Compound  Space group  System  Theory  Remark  Calculated band gap [eV]  experiment
KCrO2  P63/mmc  -  HSE06  not the ground state  4.16  -
CdSn$_{4}$Se$_{5}$  I4/m, no. 87  (100) surface, t$_{film}$ = 9.3 Å  LDA  -  0.50  -
BaHfWN$_{4}$  P2$_{1}$/m, no. 11  (100) surface, t$_{film}$ = 10.8 Å  HSE06  -  2.36  -
Au2BrI  P42cm  sheet, 4 layers  rVV10  -  0.31  -
LiCaGaF6  P312  (11-20) surface, 10.2 Å film  sX-LDA  -  7.58  -
CaTeMoO$_{6}$  P-42$_{1}$m, no. 113  -  HSE06  -  4.36  -
TaWS$_{2}$Se$_{2}$  Cm, no. 8  nanosheet, 3L  rVV10  -  0.00  -
tin monoxide  Pca2$_{1}$, no. 29  -  HSE06  -  2.26  SnO (P4/nmm): band gap 0.7 eV